{"formula": "one Mo atom on free-standing monolayer 1H-MoS2 with Nb in place of one Mo", "xc": "HSE06+rVV10 on r2SCAN+rVV10 geometries", "remark": "the same calculation in r2SCAN+rVV10 missed its lab check", "transition-state energy relative to the isolated atom, for passage through the sheet [eV]": -0.06, "ΔETS for passing through the sheet (ref. adatom on pristine sheet) [eV]": 1.15}
{"formula": "monoclinic Ga2O3", "case": "Ca_Ga defect, octahedral Ga site, charge -1, no free-carrier scattering, 1e20 defects/cm³", "xc": "r2SCAN + T-matrix and Boltzmann transport", "remark": "this method missed its lab check on dopants that give free carriers; the defect's scattering is probably a little low; the longest shear waves are probably too slow", "average phonon-defect relaxation rate 1/τ at 1 THz, force-constant change only [ns⁻¹]": 0.26}
{"formula": "a-In-Zn-O (cation ratio In:Zn = 1:1)", "case": "In atom (bonded to 5 O at 2.07 to 2.33 Å), defect-free, quenched sample 3", "xc": "LAK on r2SCAN geometries", "remark": "such values missed their lab check, which had only other elements; a learned potential made the glass", "indium-115 quadrupolar coupling C_Q [MHz]": 236}
{"formula": "diamond cubic Si", "case": "Mg_Si defect, charge 0, spin 1, about C3v symmetry, nucleus: Si with 4 Si at 2.34 to 2.36 Å, 5.78 Å from the atom with the most spin, mean of 3 alike", "xc": "HSE06", "net spin within the atom's Voronoi cell [electrons]": 0.009, "site-projected net spin of p character (PAW sphere) [electrons]": 0.003}
{"formula": "C", "sg": "Fd-3m", "case": "Mg on C's site, charge -1, spin 1/2, about C3v symmetry, nucleus: C with 4 C at 1.52 to 1.55 Å, 2.29 Å from the atom with the most spin, mean of 3 alike", "xc": "HSE06", "isotropic HFCC for ¹³C [MHz]": 34.8, "dipolar part of the ¹³C hyperfine interaction, (A∥ − A_iso)/2 [MHz]": 5.66, "net spin within the atom's Voronoi cell [electrons]": 0.043, "s-projected spin magnetization within the atom's PAW sphere [electrons]": 0.005, "site-projected net spin of p character (PAW sphere) [electrons]": 0.027}
{"formula": "MoP2", "sg": "Cmc2_1, orthorhombic", "xc": "optB88-vdW//rev-vdW-DF2", "remark": "not checked against measurements", "ΔGf(200 °C) in the harmonic approximation, relative to solid Mo and black P [eV/atom]": -0.483, "ΔGf(300 °C) in the harmonic approximation, relative to solid Mo and black P [eV/atom]": -0.477, "ΔGf(400 °C) in the harmonic approximation, relative to solid Mo and black P [eV/atom]": -0.471}
{"formula": "monoclinic (P21/c) ZrO2 with Y on 6.25% of the cation sites and compensating vacancies on 1.56% of the O sites", "case": "clamped to the polar phase's (001) plane at +3% biaxial strain, in its own lowest orientation, one quasi-random Zr30Y2O63 cell", "xc": "r2SCAN+rVV10", "CN_eff(Y)": 6.7, "average bond length of Y [Å]": 2.279, "CN_eff(Zr)": 6.5, "average bond length of Zr [Å]": 2.143, "CN_eff(O)": 3.4, "average bond length of O [Å]": 2.151}
{"formula": "CH2CCHCCH on the Al/Rh-terminated (110) surface of RhAl", "xc": "detailed balance with unit sticking on rev-vdW-DF2", "remark": "this method missed its lab check on binding energies", "lg(k_des/s⁻¹) at T = 200 °C": -14.7, "lg(k_des/s⁻¹) at T = 300 °C": -8.6, "lg(k_des/s⁻¹) at T = 400 °C": -4.4}